- bare Ru(0001), band of the antisymmetric deformation of CH3 bonded to N (the higher in wavenumber of 2 such; one mode per cell) at the reacting site after the step NMe2* → MeN=CH2* + H* (earlier: NMe2 is adsorbed alone), 1.0 nm² cell: rev-vdW-DF2 (remark: such values missed their lab check in r2SCAN+rVV10; the product may have lower forms) harmonic frequency ω 1418 cm-1
- hydroxylated α-cristobalite SiO<sub>2</sub>(101) (single silanols, 4.9 OH/nm²), band of the symmetric C-H stretch of CH3 bonded to C (one mode per cell) at the reacting site after the step O-H* + Hf(MeCp)2Me(OMe) → O-Hf(MeCp)Me(OMe)* + MeCpH, 1.6 nm² cell: PBEsol (remark: such values missed their lab check in r2SCAN+rVV10; the product may have lower forms) harmonic frequency ω 2948 cm-1
- hydroxylated hexagonal La2O3(0001), with 10.0 OH per nm², band of the bend of OH bonded to three La (mixed with the Hf-O stretch of O bonded to Hf and three La; skeletal bend at La bonded to eight O; the 2nd highest in wavenumber of 3 such; one mode per cell) at the reacting site after the step O-HfCl3* + H2O → O-HfCl2(OH)* + HCl (earlier: HfCl4 binds at O-H and loses Cl as HCl), 1.2 nm² cell: r2SCAN+rVV10 (remark: such values missed their lab check in r2SCAN+rVV10; one of several forms of this termination; the product may have lower forms; less sure, as it couples to atoms that were held) harmonic frequency ω 648 cm-1
- polar orthorhombic HfO<sub>2</sub> in Pca2<sub>1</sub>, orthorhombic, defect pair of Si on the Hf site and N on the O site (Si<sub>Hf</sub>–N<sub>O</sub>), charge -1, at a 4-fold site of O, C1 symmetry, local vibrational mode: the 3rd highest of 3: RPBE at r2SCAN's lattice (remark: its lab check passed, but had no case like this; the structure may be metastable in r2SCAN; may lie within the host's longitudinal optical band) harmonic frequency ω 774 cm-1
- 2H-MoS2 in P63/mmc, C on S's site next to Re on Mo's site, 2H polytype, at the measured lattice, charge +1, Cs symmetry, local vibrational mode: the highest of 3: HSE06 harmonic frequency ω 648 cm-1
- 4H-SiC in P63mc, B on Si's site next to O on C's site, 4H polytype, charge 0, Cs symmetry, local vibrational mode: the only one, mostly of atoms other than the defect's B and O, in a phonon gap: r2SCAN (remark: its lab check passed, but had no case like this) harmonic frequency ω 711 cm-1, harmonic vibrational frequency with the defect's ¹¹B replaced by ¹⁰B 712 cm-1
- hexagonal GaN, defect pair of P on the N site and Ca on the Ga site (P<sub>N</sub>–Ca<sub>Ga</sub>), charge 0, C3v symmetry, local vibrational mode: the 2nd highest of 2, mainly a stretch of Ca-P, in a phonon gap: PBEsol at r2SCAN's lattice (remark: its lab check passed, but had no case like this) harmonic frequency ω 377 cm-1
- wurtzite AlN in P6<sub>3</sub>mc, hexagonal, defect pair of interstitial N and interstitial N (N<sub>i</sub>–N<sub>i</sub>), charge +2, Cs symmetry, local vibrational mode: the 3rd highest of 4, mainly a stretch of N-N: RPBE at r2SCAN's lattice harmonic frequency ω 1155 cm-1
- bixbyite Y<sub>2</sub>O<sub>3</sub>, defect pair of the O vacancy and Al on the Y site (V<sub>O</sub>–Al<sub>Y</sub>), charge +2, C1 symmetry, local vibrational mode: the 3rd highest of 3: r2SCAN (remark: its lab check passed, but had no case like this; the structure may be metastable in r2SCAN; may lie within the host's longitudinal optical band) harmonic frequency ω 636 cm-1
- rock-salt MgO, defect pair of B on the Mg site and Al on the Mg site (B<sub>Mg</sub>–Al<sub>Mg</sub>), charge +1, Cs symmetry, local vibrational mode: the 2nd highest of 3: HSE06 at r2SCAN's lattice (remark: its lab check passed, but had no case like this) harmonic frequency ω 800 cm-1
- otherwise H-terminated Si(110), band of the Si-H stretch of SiH bonded to three Si (2 modes per cell) beside the reacting site before the step SiH3Cl(g) → SiH3* + Cl* (at two bonded surface atoms (bare Si and bare Si)), 1.3 nm² cell: r2SCAN+rVV10 intensity-weighted ⟨ν̃_harm⟩ 2145 cm-1, anharmonic wavenumber estimated from a Morse potential 2064 cm-1, harmonic frequency with H replaced by D 1542 cm-1
- OH/NH-terminated β-Si<sub>3</sub>N<sub>4</sub>(0001) (6.0 OH nm⁻², 6.0 NH nm⁻²), band of the antisymmetric Si-N stretch of NH bonded to two Si (mixed with the bend of OH bonded to Si; one mode per cell) at the reacting site after the step O-H* + HfCl4 → O-HfCl3* + HCl, 1.5 nm² cell: HSE06-D3(BJ) (remark: such values missed their lab check in r2SCAN+rVV10; the product may have lower forms) harmonic frequency ω 962 cm-1
- hydroxylated (-111)-oriented monoclinic ZrO<sub>2</sub> surface with 4.5 × 10¹⁴ bridging OH/cm², band of the bend of OH bonded to Hf and Zr (mixed with the Hf-O stretch of O bonded to Hf and Zr; bend of OH bonded to Zr; the 2nd highest in wavenumber of 3 such; one mode per cell) at the reacting site after the step O-HfCl3* + H2O → O-HfCl2(OH)* + HCl (earlier: HfCl4 binds at O-H and loses Cl as HCl), 1.3 nm² cell: PBEsol (remark: such values missed their lab check in r2SCAN+rVV10; the product may have lower forms) harmonic frequency ω 722 cm-1
- diamond-cubic Ge, defect pair of a substitutional N dopant and a substitutional As dopant (N<sub>Ge</sub>–As<sub>Ge</sub>), at the measured lattice, charge 0, C3v symmetry, local vibrational mode: the only one, 2-fold degenerate: HSE06 harmonic wavenumber for a supercell of 64 lattice sites with single-k-point sampling 606 cm-1
- HfZrO4 in Pc, Si on Hf's site next to a vacancy of O, polar orthorhombic phase, Hf and Zr in alternate (001) planes, charge +2, at a 3-fold site of O, C1 symmetry, local vibrational mode: the highest of 2, mainly a stretch of O-Si: RPBE at r2SCAN's lattice (remark: its lab check passed, but had no case like this) harmonic frequency ω 818 cm-1
- Co(0001) with no preadsorbed species, band of the symmetric Hf-Cl stretch of Cl bonded to Hf (one mode per cell) at the reacting site after the step HfCl4 → HfCl3* + Cl*, 0.8 nm² cell: rev-vdW-DF2 (remark: such values missed their lab check in r2SCAN+rVV10; the product may have lower forms) harmonic frequency ω 325 cm-1
- zinc-blende AlAs in F-43m, cubic, defect pair of the Al vacancy and O on the As site (V<sub>Al</sub>–O<sub>As</sub>), charge 0, C3v symmetry, local vibrational mode: the highest of 5, 2-fold degenerate: PBEsol at r2SCAN's lattice (remark: the ground state's spin is unsure) harmonic wavenumber for a supercell of 64 lattice sites with single-k-point sampling 471 cm-1
- zircon-type ZrSiO<sub>4</sub>, defect pair of a H interstitial defect and Y on the Zr site (H<sub>i</sub>–Y<sub>Zr</sub>), charge 0, C1 symmetry, local vibrational mode: the 2nd highest of 4, a bend or wag of H across its bond to O: HSE06 at r2SCAN's lattice (remark: the structure may be metastable in r2SCAN) harmonic frequency ω 1259 cm-1
- 2H-WS<sub>2</sub>, defect pair of a H interstitial defect and Nb on the W site (H<sub>i</sub>–Nb<sub>W</sub>), 2H polytype, at the measured lattice, charge 0, C2v symmetry, local vibrational mode: the 2nd highest of 5: r2SCAN harmonic frequency ω 1592 cm-1, harmonic vibrational frequency of the deuterated defect (H → D) 1128 cm-1
- rhombohedral perovskite AlLaO<sub>3</sub>, defect pair of the La vacancy and N on the O site (V<sub>La</sub>–N<sub>O</sub>), charge +1, C1 symmetry, further mode above the host's phonon bands: the highest of 3, largest on an O with 2 Al and 3 La as neighbours: r2SCAN harmonic frequency ω 825 cm-1
- Ir(111) with no preadsorbed species, band of the antisymmetric deformation of CH3 bonded to Si (mixed with the antisymmetric deformation of CH3 bonded to N; umbrella of CH3 bonded to N; 5 modes per cell) at the reacting site after the step SiMe3* → SiMe2* + Me* (earlier: SiMe3(NMe2) dissociates at its bond to NMe2), 1.0 nm² cell: r2SCAN+rVV10 (remark: such values missed their lab check in r2SCAN+rVV10; the product may have lower forms) intensity-weighted ⟨ν̃_harm⟩ 1416 cm-1, harmonic frequency with H replaced by D 1023 cm-1
- a-InGaZnO<sub>4</sub> (6.9 OH/nm²), band of the Ga-O stretch of OH bonded to Ga (one mode per cell) at the reacting site before the step O-H* + Si2Cl6 → O-Si(SiCl3)Cl2* + HCl (SiCl3 = trichlorosilyl), 1.2 nm² cell: rev-vdW-DF2 (remark: such values missed their lab check in r2SCAN+rVV10; one small patch, and a learned potential made the glass) harmonic frequency ω 641 cm-1
- α-quartz GeO<sub>2</sub>, defect pair of N on the O site and Al on the Ge site (N<sub>O</sub>–Al<sub>Ge</sub>), charge +1, C1 symmetry, local vibrational mode: the 3rd highest of 5 found about its light atoms, in a phonon gap: HSE06 at r2SCAN's lattice (remark: its lab check passed, but had no case like this) harmonic frequency ω 425 cm-1
- H-terminated Si<sub>0.5</sub>Ge<sub>0.5</sub>(100)-(2×1) (one H per dimer atom), band of the antisymmetric deformation of CH3 bonded to C (mixed with the scissor of CH2 bonded to C and N; antisymmetric deformation of CH3 bonded to N; 8 modes per cell) at the reacting site after the step Si-H* + Hf(NEtMe)4 → Si-Hf(NEtMe)3* + HNEtMe, 1.2 nm² cell: r2SCAN+rVV10 (remark: one random arrangement of the alloy; the product may have lower forms) intensity-weighted ⟨ν̃_harm⟩ 1478 cm-1, harmonic frequency with H replaced by D 1064 cm-1
- zinc-blende ZnSe in F-43m, cubic, defect pair of the Se vacancy and N on the Se site (V<sub>Se</sub>–N<sub>Se</sub>), charge +1, Cs symmetry, local vibrational mode: the 2nd highest of 4: PBEsol at r2SCAN's lattice (remark: the structure may be metastable in r2SCAN) harmonic wavenumber for a supercell of 64 lattice sites with single-k-point sampling 539 cm-1
- zinc-blende InP in F-43m, P on In's site next to Sn on In's site, charge +1, Cs symmetry, local vibrational mode: the 4th highest of 11, mostly of atoms other than the defect's P, in a phonon gap: r2SCAN (remark: its lab check passed, but had no case like this) harmonic frequency ω 283 cm-1
- zinc-blende GaP, defect pair of a H interstitial defect and the Ga vacancy (H<sub>i</sub>–V<sub>Ga</sub>), charge -2, C3v symmetry, local vibrational mode: the 2nd highest of 3, a bend or wag of H across its bond to P, 2-fold degenerate: HSE06 at r2SCAN's lattice harmonic wavenumber for a supercell of 64 lattice sites with single-k-point sampling 652 cm-1
- bare Rh(111), band of the in-plane vibration of H bonded to three Rh (the higher in wavenumber of 2 such; 5 modes per cell) at the reacting site before the step SiH3* → SiH2* + H* (earlier: SiH4 dissociates at its bond to H), 1.0 nm² cell: r2SCAN+rVV10 (remark: such values missed their lab check in r2SCAN+rVV10; two H had left the Si atom beforehand, which the equation doesn't show) intensity-weighted ⟨ν̃_harm⟩ 761 cm-1, harmonic frequency with H replaced by D 538 cm-1
- zinc-blende BN, defect pair of a H interstitial defect and the N vacancy (H<sub>i</sub>–V<sub>N</sub>), charge +2, C3v symmetry, local vibrational mode: the only one: r2SCAN (remark: the H fills the vacancy; may lie within the host's longitudinal optical band) harmonic frequency ω 1331 cm-1, harmonic wavenumber for a supercell of 96 lattice sites with single-k-point sampling 1361 cm-1
- clean Si<sub>0.25</sub>Ge<sub>0.75</sub>(001) with the 2×1 reconstruction, gain peak (mostly the Si-H stretch of SiH2 bonded to C and Si) in the infrared difference spectrum (after less before, reacting groups only, field normal to the surface, 20 cm-1 line width) of the step SiH3CH3(g) → SiH2CH3* + H* (at the two atoms of one dimer (bare Si and bare Si)), 2.5 nm² cell: r2SCAN+rVV10 (remark: the product may have lower forms) harmonic frequency ω 2193 cm-1